Simulation summary

With r2SCANh, we obtain for LaTaTcO6 (F-43m) a magnetisation μ_0M of 0.00 T.
Calculations on NaLiCuOF2 (P1) with DFT-r2SCAN yield a formation enthalpy of -2.24 eV per atom.
Calculations on KBiRe2O6 (Pmn21) with r2SCAN+rVV10 yield a K_0 of 150 GPa.
With r2SCAN+rVV10, we obtain for Nb2SeS2 (P1) a theoretical E_g^dir of 0.43 eV.